First-principles data

Formula; Case; Method; Remark; C_Q (e²qQ/h) of ¹⁷O [MHz]; Asymmetry ηQ of the quadrupole coupling tensor
glassy InGaZnO4; "O atom (of a hydroxyl; neighbours Ga at 1.95 Å (which has 4 O), Ga at 2.07 Å (5 O), In at 2.53 Å (6 O); H at 0.981 Å; 0.98 Å from the defect) at interstitial H (charge -1; as a hydroxyl; nearest metals Ga at 2.5 Å, Ga at 2.5 Å, Zn at 2.6 Å, Zn at 3.0 Å and In at 3.3 Å)"; LAK on r2SCAN geometries; "such values missed their lab check; a learned potential made the glass; it may ionize in a larger cell; metals trap two of the electrons, and in HSE06 such forms are almost never as stable as charge +1; includes a lasting rearrangement of the glass; the sign means little, as η is near 1"; 5.91; 1